Relaxed structures from a DFT study of Zn on In's site next to interstitial H in In2O3 (Ia-3)

They can include metastable forms and reference structures, such as a clean host or a free molecule. Learned potentials proposed many of the starting structures, and made any amorphous part.

A periodic cell (HIn63O96Zn), relaxed in HSE06:
161
Lattice="0 -10.157 -10.157 0 -10.157 10.157 -10.157 0 10.157" pbc="T T T"
In -2.194 -10.154 -7.608
O -0.97 -11.581 -6.421
O -1.415 -8.81 -6.057
In -0.001 -15.232 -5.077
In -2.54 -12.352 -5.077
In -5.071 -10.154 -5.08
In 0.001 -10.157 -5.079
In -0.002 -5.087 -5.085
O -1.419 -13.888 -4.106
O -3.661 -8.81 -4.104
O -4.106 -11.581 -3.734
O -1.342 -11.126 -3.657
O -0.971 -6.502 -3.734
In -2.196 -15.227 -2.542
In -2.885 -10.158 -2.538
In -2.199 -5.084 -2.541
In -5.07 -12.706 -2.194
In -0.001 -7.619 -2.195
O -3.731 -14.267 -1.418
O -6.423 -11.153 -1.427
O -1.347 -9.186 -1.416
O -0.962 -13.821 -1.341
O -4.11 -8.74 -1.346
O -0.973 -3.669 -1.343
O -1.424 -16.574 -0.974
O -3.663 -11.5 -0.967
O -1.421 -6.427 -0.972
H -7.824 -9.076 -0.187
In -2.537 -13.04 0.002
In -7.619 -12.376 0.002
In -0.003 -10.152 0.003
In -5.096 -10.143 -0.007
In -2.548 -7.961 0
In -0.002 -5.089 0.003
In -2.546 -2.895 -0.005
In -0.038 -0.065 0.002
O -6.603 -8.803 0.883
O -3.652 -16.58 0.971
O -1.424 -11.494 0.972
O -3.657 -6.419 0.961
O -1.44 -1.363 0.982
O -0.962 -18.912 1.332
O -4.114 -13.814 1.343
O -6.058 -11.572 1.337
O -4.105 -3.651 1.341
O -1.348 -14.259 1.42
O -8.824 -11.15 1.415
O -3.768 -9.176 1.421
O -0.986 -8.734 1.352
O -6.401 -6.005 1.434
O -1.344 -4.118 1.421
In -0.003 -12.691 2.195
In -5.125 -7.6 2.154
In -0.005 -2.559 2.206
In -2.883 -15.231 2.541
In -2.209 -10.151 2.536
In -7.284 -10.145 2.519
In -2.894 -5.085 2.534
In -5.088 -12.695 2.879
In -10.139 -7.613 2.86
In -0.004 -7.619 2.891
In -5.079 -2.539 2.883
O -4.109 -16.654 3.733
O -1.345 -16.21 3.654
O -6.425 -14.268 3.658
O -9.184 -13.822 3.743
O -0.979 -11.571 3.736
O -3.74 -11.125 3.65
O -8.817 -9.191 3.656
O -6.057 -8.734 3.702
O -4.121 -6.503 3.722
O -1.348 -6.047 3.656
O -6.426 -4.102 3.66
O -3.733 -0.969 3.659
O -3.663 -13.888 4.106
O -6.505 -11.499 4.1
O -1.422 -8.811 4.117
O -8.734 -6.425 4.117
O -3.658 -3.735 4.106
In -2.539 -17.433 5.076
In -5.079 -15.237 5.081
In -7.613 -13.044 5.086
In -2.546 -12.352 5.075
In -5.082 -10.153 5.064
In -0.013 -10.154 5.089
In -7.618 -7.964 5.072
In -2.552 -7.265 5.066
In -5.082 -5.081 5.07
In -7.617 -2.896 5.068
O -6.5 -16.586 6.046
O -1.424 -13.894 6.043
O -3.657 -8.812 6.043
O -6.495 -6.427 6.048
O -8.735 -11.505 6.052
O -6.05 -13.818 6.422
O -4.107 -11.569 6.416
O -9.184 -8.739 6.424
O -0.975 -6.494 6.413
O -6.049 -3.662 6.424
O -6.42 -19.355 6.494
O -3.733 -16.207 6.495
O -8.812 -14.276 6.514
O -1.344 -11.129 6.505
O -6.419 -9.185 6.487
O -3.733 -6.045 6.494
O -8.812 -4.117 6.494
In -5.089 -17.764 7.293
In -10.152 -12.696 7.279
In -0.007 -12.72 7.265
In -5.071 -7.619 7.269
In -7.273 -15.252 7.635
In -7.961 -10.153 7.616
In -2.868 -10.147 7.613
In -7.27 -5.086 7.615
In -10.15 -17.723 7.958
In -5.081 -12.687 7.954
O -3.733 -14.249 8.725
O -6.413 -11.108 8.735
O -1.264 -9.168 8.724
O -8.81 -6.051 8.739
O -6.032 -16.614 8.81
O -8.801 -16.27 8.758
O -9.184 -11.569 8.815
O -4.067 -8.731 8.808
O -6.042 -6.511 8.812
O -9.191 -1.454 8.8
O -6.504 -13.868 9.182
O -3.641 -11.488 9.178
O -8.738 -8.811 9.188
O -6.497 -3.749 9.187
O -8.567 -19.133 9.313
In -5.078 -15.224 10.145
Zn -7.55 -17.151 10.212
In -10.142 -15.246 10.168
In -7.616 -12.338 10.159
In -5.066 -10.154 10.157
In -2.521 -7.957 10.164
In -7.615 -7.276 10.157
In -5.075 -5.085 10.158
O -8.739 -13.871 11.124
O -6.491 -8.813 11.126
O -8.738 -3.75 11.135
O -9.179 -16.627 11.51
O -6.045 -11.57 11.503
O -9.185 -6.511 11.507
O -8.814 -11.11 11.586
O -3.726 -9.183 11.576
O -6.422 -6.052 11.577
In -5.075 -7.617 12.352
In -7.968 -15.234 12.692
In -7.271 -10.154 12.704
In -7.961 -5.089 12.703
O -8.814 -9.187 13.85
O -9.193 -13.815 13.89
O -6.05 -8.735 13.889
O -6.498 -11.499 14.269
O -8.741 -6.431 14.275
In -7.614 -7.965 15.248
O -8.749 -11.516 16.184
O -9.175 -8.751 16.659
In -7.939 -10.227 17.728

A periodic cell (HIn63O96Zn, charge +1, net moment 1 μB), relaxed in HSE06:
161
Lattice="0 -10.157 -10.157 0 -10.157 10.157 -10.157 0 10.157" pbc="T T T"
In -2.185 -10.165 -7.601
In 0 -7.621 -7.272
O -0.96 -11.575 -6.428
O -1.417 -8.811 -6.052
In -2.543 -12.336 -5.089
In -0.005 -5.085 -5.076
O -1.408 -13.861 -4.137
O -3.655 -8.809 -4.109
O -4.105 -11.574 -3.734
O -1.343 -11.117 -3.662
O -0.974 -6.502 -3.733
In -2.237 -15.15 -2.62
In -2.882 -10.148 -2.542
In -2.198 -5.085 -2.538
Zn -0.013 -17.771 -2.42
In -5.083 -12.69 -2.199
O -3.735 -14.244 -1.429
O -0.966 -13.824 -1.365
O -6.429 -11.132 -1.411
O -1.347 -9.183 -1.412
O -4.116 -8.729 -1.34
O -0.974 -3.668 -1.339
O -3.653 -11.496 -0.972
O -1.42 -6.423 -0.967
O -1.635 -16.459 -0.861
H -7.773 -9.426 -0.178
In -2.535 -13.034 0.001
In -7.62 -12.371 0.002
In -5.052 -10.167 0.011
In 0 -10.15 0.007
In -2.54 -7.956 0.004
In -2.543 -2.894 -0.004
O -3.598 -16.577 0.929
O -1.421 -11.497 0.977
O -6.528 -8.814 0.953
O -3.67 -6.418 0.966
O -1.433 -1.351 0.968
O -0.959 -18.916 1.339
O -4.1 -13.822 1.339
O -6.048 -11.576 1.345
O -4.107 -3.654 1.342
O -1.329 -14.264 1.401
O -8.814 -11.122 1.395
O -3.739 -9.18 1.427
O -0.975 -8.732 1.358
O -6.421 -6.031 1.436
O -1.342 -4.112 1.428
In -0.002 -12.682 2.203
In -5.077 -7.617 2.198
In -2.869 -15.229 2.535
In -2.884 -5.078 2.546
In -7.274 -10.173 2.559
In -2.193 -10.15 2.551
In -5.073 -12.701 2.884
In -5.079 -2.538 2.883
O -4.101 -16.653 3.714
O -1.341 -16.207 3.654
O -6.418 -14.271 3.656
O -9.178 -13.821 3.745
O -0.974 -11.569 3.748
O -3.735 -11.124 3.657
O -8.812 -9.189 3.657
O -6.049 -8.74 3.728
O -4.107 -6.498 3.732
O -1.343 -6.047 3.682
O -6.426 -4.106 3.656
O -3.732 -0.969 3.655
O -3.654 -13.892 4.104
O -6.494 -11.507 4.112
O -1.418 -8.803 4.13
O -8.739 -6.427 4.103
O -3.662 -3.731 4.109
In -5.07 -20.311 5.07
In -2.539 -17.429 5.076
In -10.152 -15.241 5.094
In -5.077 -15.237 5.077
In -7.612 -13.046 5.083
In -2.543 -12.349 5.082
In -10.152 -10.153 5.082
In -5.074 -10.157 5.083
In -0.008 -10.144 5.098
In -7.616 -7.963 5.079
In -2.542 -7.263 5.093
In -5.091 -5.079 5.069
In -7.616 -2.895 5.069
O -1.427 -13.893 6.05
O -8.73 -11.502 6.05
O -6.505 -6.424 6.048
O -6.5 -16.589 6.055
O -3.655 -8.804 6.058
O -6.057 -13.826 6.421
O -4.098 -11.569 6.423
O -9.182 -8.735 6.424
O -6.055 -3.655 6.422
O -6.408 -19.359 6.492
O -3.74 -16.209 6.496
O -8.822 -14.271 6.52
O -1.337 -11.121 6.522
O -6.417 -9.186 6.501
O -1.009 -6.463 6.493
O -3.757 -6.034 6.489
O -8.815 -4.119 6.495
In -5.081 -17.777 7.275
In -10.151 -12.675 7.269
In -0.009 -12.72 7.268
In -5.078 -7.619 7.274
In -7.311 -15.262 7.611
In -7.959 -10.154 7.62
In -2.848 -10.129 7.616
In -7.274 -5.084 7.616
In -5.078 -12.698 7.946
In -10.155 -7.618 7.965
O -8.933 -16.348 8.709
O -3.744 -14.26 8.73
O -6.414 -11.136 8.73
O -1.235 -9.037 8.708
O -8.808 -6.052 8.745
O -6.082 -16.639 8.812
O -9.186 -11.572 8.818
O -4.083 -8.755 8.814
O -6.037 -6.506 8.814
O -9.199 -1.422 8.79
O -6.527 -13.908 9.176
O -3.63 -11.488 9.177
O -8.734 -8.814 9.19
O -6.497 -3.74 9.185
O -8.446 -19.185 9.391
In -10.117 -15.192 10.138
In -0.059 -10.198 10.125
In -5.069 -5.08 10.148
In -7.623 -17.308 10.176
In -5.077 -15.218 10.154
In -7.613 -12.344 10.154
In -5.08 -10.176 10.154
In -2.548 -8.054 10.182
In -7.611 -7.277 10.158
In -10.156 -5.087 10.165
O -8.722 -13.886 11.125
O -6.489 -8.819 11.124
O -8.735 -3.741 11.136
O -9.205 -16.632 11.498
O -6.05 -11.581 11.499
O -9.172 -6.503 11.515
O -8.813 -11.124 11.584
O -3.74 -9.201 11.595
O -6.399 -6.054 11.576
In -5.08 -7.623 12.354
In -10.15 -2.548 12.357
In -7.972 -15.224 12.716
In -7.275 -10.156 12.704
In -7.954 -5.088 12.705
In -10.155 -7.616 13.053
O -8.815 -9.186 13.84
O -9.196 -13.816 13.889
O -6.052 -8.734 13.892
O -6.496 -11.502 14.265
O -8.74 -6.428 14.287
In -7.622 -7.97 15.254
O -8.752 -11.528 16.176
O -9.16 -8.76 16.653
In -7.941 -10.231 17.693

A periodic cell (HIn63O96Zn), relaxed in HSE06:
161
Lattice="0 -10.157 -10.157 0 -10.157 10.157 -10.157 0 10.157" pbc="T T T"
In -2.197 -10.147 -7.616
O -0.969 -11.572 -6.427
O -1.418 -8.81 -6.05
In -2.542 -12.347 -5.08
In 0 -10.156 -5.076
In -0.003 -5.086 -5.083
O -1.423 -13.876 -4.113
O -3.657 -8.81 -4.108
O -4.111 -11.573 -3.735
O -1.345 -11.118 -3.661
O -0.97 -6.503 -3.735
In -0.003 -12.69 -2.885
In -2.193 -15.242 -2.55
In -2.884 -10.155 -2.542
In -2.194 -5.083 -2.542
Zn -0.121 -17.694 -2.335
In -5.076 -12.7 -2.197
O -3.736 -14.261 -1.426
O -0.967 -13.805 -1.352
O -6.432 -11.128 -1.416
O -1.345 -9.186 -1.418
O -4.11 -8.739 -1.342
O -0.969 -3.665 -1.346
O -1.439 -16.558 -1.002
O -3.654 -11.503 -0.972
O -1.421 -6.424 -0.97
H -7.79 -9.422 -0.151
In -0.014 -15.268 -0.043
In -2.533 -13.05 -0.006
In -7.624 -12.367 -0.005
In -5.054 -10.17 0.007
In -2.537 -7.963 0.002
In 0 -5.084 0.003
In -2.542 -2.89 -0.008
O -3.654 -16.582 0.97
O -1.423 -11.502 0.969
O -6.519 -8.81 0.952
O -3.661 -6.422 0.966
O -1.439 -1.359 0.98
O -0.958 -18.903 1.338
O -4.11 -13.812 1.341
O -6.054 -11.573 1.345
O -0.97 -8.738 1.348
O -4.105 -3.653 1.342
O -1.343 -14.274 1.41
O -8.818 -11.121 1.396
O -3.736 -9.185 1.425
O -6.408 -6.025 1.436
O -1.344 -4.107 1.415
In -0.009 -12.701 2.188
In -5.074 -7.617 2.196
In 0.001 -2.543 2.199
In -2.883 -15.237 2.533
In -2.187 -10.159 2.545
In -2.884 -5.076 2.537
In -7.275 -10.172 2.558
In -5.077 -12.701 2.884
In -10.154 -7.624 2.88
In -0.001 -7.616 2.889
In -5.08 -2.533 2.882
O -1.344 -6.046 3.634
O -4.107 -16.656 3.735
O -1.342 -16.21 3.653
O -6.423 -14.267 3.66
O -9.186 -13.817 3.737
O -0.968 -11.571 3.74
O -3.737 -11.127 3.653
O -8.81 -9.191 3.66
O -6.048 -8.74 3.725
O -4.111 -6.495 3.732
O -6.427 -4.104 3.655
O -3.734 -0.964 3.657
O -3.658 -13.893 4.107
O -6.497 -11.506 4.114
O -1.424 -8.808 4.112
O -8.737 -6.427 4.103
O -3.663 -3.729 4.103
In -2.539 -17.428 5.075
In -5.08 -15.238 5.081
In -7.619 -13.047 5.085
In -2.54 -12.351 5.075
In -5.07 -10.157 5.083
In -0.018 -10.125 5.115
In -7.616 -7.963 5.079
In -2.54 -7.261 5.079
In -5.082 -5.075 5.077
In -0.01 -5.08 5.081
In -7.619 -2.891 5.067
O -1.424 -13.899 6.043
O -8.735 -11.5 6.049
O -3.652 -8.811 6.047
O -6.505 -6.422 6.046
O -6.497 -16.585 6.057
O -6.054 -13.821 6.425
O -4.1 -11.572 6.423
O -9.183 -8.736 6.424
O -0.996 -6.48 6.386
O -6.055 -3.654 6.421
O -6.417 -19.352 6.496
O -3.733 -16.207 6.5
O -8.82 -14.264 6.505
O -1.345 -11.137 6.504
O -6.419 -9.186 6.496
O -3.754 -6.041 6.496
O -8.814 -4.116 6.491
In -5.076 -17.776 7.273
In -0.007 -12.714 7.261
In -5.072 -7.617 7.271
In -7.3 -15.253 7.616
In -7.958 -10.156 7.619
In -2.851 -10.134 7.624
In -7.273 -5.083 7.615
In -5.08 -12.689 7.954
In -10.155 -7.619 7.964
O -8.829 -16.304 8.712
O -3.732 -14.256 8.727
O -6.415 -11.125 8.738
O -1.27 -9.148 8.716
O -8.813 -6.048 8.738
O -6.027 -16.636 8.814
O -9.182 -11.571 8.813
O -4.083 -8.732 8.808
O -6.048 -6.504 8.81
O -9.198 -1.428 8.792
O -6.506 -13.895 9.183
O -3.644 -11.493 9.18
O -8.736 -8.811 9.188
O -6.5 -3.739 9.184
O -8.454 -19.182 9.411
In -0.077 -10.201 10.127
In -2.5 -7.941 10.129
In -7.602 -17.297 10.164
In -5.063 -15.217 10.151
In -7.617 -12.352 10.159
In -10.155 -10.158 10.159
In -5.065 -10.153 10.157
In -7.613 -7.274 10.158
In -5.071 -5.084 10.153
O -8.746 -13.901 11.109
O -6.495 -8.815 11.127
O -8.738 -3.737 11.132
O -9.186 -16.646 11.505
O -6.047 -11.574 11.501
O -9.183 -6.503 11.504
O -8.812 -11.126 11.585
O -3.721 -9.178 11.568
O -6.42 -6.048 11.575
In -5.073 -7.621 12.35
In -7.976 -15.22 12.699
In -7.278 -10.149 12.706
In -7.96 -5.087 12.703
O -9.195 -13.817 13.886
O -8.819 -9.183 13.85
O -6.059 -8.728 13.895
O -6.499 -11.499 14.265
O -8.739 -6.423 14.273
In -5.077 -10.148 15.226
In -7.646 -7.962 15.277
O -8.751 -11.517 16.178
O -9.194 -8.734 16.691
In -7.963 -10.205 17.707

A periodic cell (HIn63O96Zn, charge +1, net moment 1 μB), relaxed in HSE06:
161
Lattice="0 -10.157 -10.157 0 -10.157 10.157 -10.157 0 10.157" pbc="T T T"
In -2.192 -10.157 -7.606
O -0.967 -11.584 -6.419
O -1.413 -8.817 -6.054
In -2.538 -12.356 -5.076
O -1.415 -13.891 -4.104
O -3.659 -8.816 -4.107
O -4.106 -11.583 -3.735
O -1.341 -11.128 -3.656
O -0.975 -6.505 -3.744
In 0 -12.69 -2.878
In -2.198 -15.227 -2.546
In -2.884 -10.161 -2.54
In -2.195 -5.087 -2.542
In -0.006 -17.752 -2.197
In -5.072 -12.706 -2.197
In 0 -7.62 -2.197
O -3.727 -14.265 -1.418
O -6.425 -11.15 -1.428
O -1.352 -9.184 -1.418
O -4.121 -8.723 -1.35
O -0.965 -13.819 -1.341
O -0.975 -3.67 -1.343
O -1.394 -16.575 -0.966
O -3.667 -11.491 -0.97
O -1.421 -6.425 -0.973
H -7.837 -9.037 -0.195
In -0.009 -15.215 0.01
In -2.548 -13.031 0.003
In -7.618 -12.378 0.002
In -0.004 -10.151 0.001
In -5.105 -10.138 -0.013
In -2.544 -7.958 -0.003
In -2.532 -2.887 -0.007
In -0.033 -0.069 0.004
O -6.607 -8.774 0.875
O -3.647 -16.578 0.971
O -1.425 -11.496 0.971
O -3.675 -6.415 0.955
O -1.436 -1.357 0.987
O -0.948 -18.897 1.335
O -4.111 -13.814 1.343
O -6.057 -11.563 1.334
O -4.097 -3.644 1.344
O -1.342 -14.262 1.425
O -8.821 -11.148 1.415
O -3.765 -9.177 1.409
O -0.986 -8.735 1.351
O -6.418 -5.997 1.416
O -1.343 -4.117 1.422
In -0.006 -12.679 2.198
In -5.111 -7.618 2.152
In 0 -2.559 2.21
In -2.885 -15.234 2.542
In -7.282 -10.143 2.513
In -2.209 -10.15 2.535
In -2.886 -5.084 2.54
In -5.086 -12.693 2.877
In -10.135 -7.638 2.868
In 0 -7.623 2.892
In -5.071 -2.531 2.884
O -1.33 -16.222 3.631
O -3.74 -11.125 3.647
O -6.417 -4.108 3.647
O -4.102 -16.657 3.742
O -6.42 -14.273 3.666
O -0.98 -11.571 3.737
O -8.813 -9.194 3.658
O -6.057 -8.734 3.695
O -4.123 -6.504 3.712
O -1.346 -6.052 3.662
O -3.731 -0.971 3.659
O -9.18 -13.825 3.751
O -3.659 -13.892 4.106
O -6.505 -11.498 4.094
O -1.42 -8.812 4.116
O -8.738 -6.426 4.074
O -3.658 -3.737 4.106
In -2.537 -17.44 5.075
In -5.07 -15.235 5.084
In -0.008 -15.243 5.068
In -7.613 -13.038 5.076
In -2.545 -12.351 5.074
In -10.154 -10.163 5.082
In -5.081 -10.155 5.061
In -0.013 -10.156 5.088
In -7.615 -7.966 5.068
In -2.551 -7.271 5.066
In -5.077 -5.084 5.072
In -0.002 -5.08 5.081
In -7.613 -2.892 5.076
In -5.07 -0.003 5.073
O -1.427 -13.899 6.042
O -3.658 -8.813 6.042
O -6.501 -6.427 6.037
O -6.493 -16.588 6.091
O -8.733 -11.511 6.055
O -6.049 -13.812 6.421
O -4.106 -11.569 6.413
O -9.182 -8.736 6.419
O -0.969 -6.496 6.426
O -6.05 -3.665 6.418
O -6.422 -19.358 6.492
O -3.747 -16.218 6.516
O -8.819 -14.286 6.531
O -1.343 -11.13 6.506
O -6.419 -9.188 6.484
O -3.731 -6.05 6.491
O -8.814 -4.123 6.486
In -5.089 -17.791 7.28
In -0.008 -12.722 7.264
In -5.074 -7.623 7.269
In -7.264 -15.216 7.617
In -7.959 -10.152 7.616
In -2.87 -10.148 7.611
In -7.273 -5.089 7.613
In -5.076 -12.675 7.952
O -3.738 -14.254 8.721
O -6.412 -11.114 8.736
O -1.273 -9.174 8.735
O -8.812 -6.053 8.739
O -8.772 -16.277 8.78
O -9.183 -11.572 8.817
O -4.066 -8.732 8.809
O -6.043 -6.511 8.807
O -9.191 -1.455 8.801
O -6.096 -16.64 8.87
O -6.501 -13.881 9.183
O -3.64 -11.492 9.179
O -8.739 -8.813 9.186
O -6.495 -3.748 9.183
O -8.581 -19.118 9.303
Zn -7.555 -17.081 10.209
In -5.051 -15.191 10.154
In -7.615 -12.334 10.159
In -5.064 -10.153 10.159
In -2.523 -7.958 10.167
In -7.614 -7.279 10.157
In -10.155 -5.09 10.163
In -5.076 -5.086 10.155
O -8.74 -13.883 11.123
O -6.489 -8.816 11.128
O -8.735 -3.75 11.141
O -9.107 -16.653 11.454
O -6.045 -11.574 11.501
O -9.181 -6.512 11.512
O -8.814 -11.116 11.585
O -3.719 -9.183 11.578
O -6.416 -6.054 11.577
In -5.074 -7.618 12.353
In -7.97 -15.201 12.71
In -7.271 -10.153 12.703
In -7.955 -5.093 12.704
O -9.192 -13.809 13.89
O -8.812 -9.189 13.851
O -6.049 -8.732 13.895
O -6.497 -11.504 14.266
O -8.731 -6.431 14.286
In -7.615 -7.968 15.251
O -8.749 -11.517 16.185
O -9.174 -8.752 16.661
In -7.943 -10.232 17.73
